Calculated properties

Calculations on polar Pca2₁ Hf0.5Zr0.5O2 containing Ni on 6.25% of cation sites together with compensating O-site vacancies on 3.12% of O sites (fully relaxed, one Hf15Zr15Ni2O62 SQS, uniform switching through the tetragonal P4_2/nmc structure) with PBEsol (remark: the same calculation in r2SCAN+rVV10 missed its lab check; the tetragonal structure is distorted; real films switch at far lower fields) yield an Ec,int from the path's maximum slope, forward direction of 11.6 MV/cm and an intrinsic switching field from the maximum slope of the energy path, backward of 14.5 MV/cm.